With r2SCAN, we obtain for Fe on Al's site in Al7BN8 (Cm) (an ordered alloy, on the 4b site with 4 N neighbours at a mean 1.90 Å) (remark: this charge state isn't settled) a distance from the Fe atom to its nearest neighbour, N (charge +2) of 1.75 Å and a displacement of the Fe atom from the lattice site (charge +2) of 0.11 Å.